First-principles data

β-Ge3N4 (P63/m) was studied in HSEsol, where its computed Eg (direct) equals 3.459 eV.
cubic GaP was studied in GW (G₀W₀@PBE), where its computed Eg (direct) equals 2.716 eV. Experimentally, it has a smallest direct gap of 2.78 eV (298 K, at zone centre).